First-principles data

| Crystal | Space group | Method | Density ρ [g/cm3] | Energy above the lowest-energy combination of other phases [meV per atom] | Cohesion energy [eV/atom] | Density of states at the Fermi level [per eV per atom] |
|---|---|---|---|---|---|---|
| Mn2Li4As3 | C222 | r²SCAN | 3.72 | 25 | 3.07 | 0.22 |